Simulation summary

AM05 predicts that the (11-20) surface of trigonal ordered CdS0.5Se0.5 [P3m1, No. 156] (4.2 Å thin film) has a surface energy of 0.26 J/m². LDA gives the (100) surface of tetragonal Ni3Fe intermetallic [I4/mmm, No. 139] (7.0 Å thin film) a work function of 5.06 eV. PBE predicts that the (100) surface of tetragonal aluminum vanadium oxide (AlVO4) [I-4m2, No. 119] (7.4 Å thin film) has a surface energy of 0.08 J/m². HSE06 predicts that W2MoSi6 [C222] has a calculated band gap of 0.33 eV. HSE06 gives the (010) surface of orthorhombic Ga2AlNAs2 [Imm2, No. 44] (3.8 Å thin film) a calculated band gap of 1.52 eV. SevenNet-0 (machine-learned potential) predicts that the (11-20) surface of CdHgSTe [R3m] (6.6 Å film) has a surface energy of 0.13 J/m². LDA predicts that a V_S⁰ center in orthorhombic silver indium sulfide (AgInS2) [Fdd2, No. 43] (referenced to the elemental phases, 32 atoms per supercell, biaxial ε_∥ = -1% in (110)) (remark: doubtful: it includes the strain energy of another functional's geometry) has a formation energy of 2.33 eV. PBE+D3 gives trigonal potassium silver bromide (KAgBr2) [P-3m1, No. 164] (remark: doubtful: it includes the strain energy of another functional's geometry) a formation energy of -1.15 eV per atom. PBE gives monoclinic ordered Hf0.5Zr0.5Si [P21/m, No. 11] a density of states within about 0.2 eV of the Fermi level of 0.244 states/eV per atom. PET-OMat-S (machine-learned potential) gives the (010) surface of orthorhombic Ti2VCN2 [Immm, No. 71] (8.3 Å thin film) a surface energy of 1.09 J/m². r²SCAN predicts that orthorhombic ordered In0.25Al0.75P0.5Sb0.5 [Pmm2, No. 25] has a volume of 25.9 Å³ per atom. PBE+D3(BJ) gives a 2D form of trigonal ReSSe [P-3m1, No. 164] (number of layers: 3) (remark: doubtful) a work function of 4.07 eV.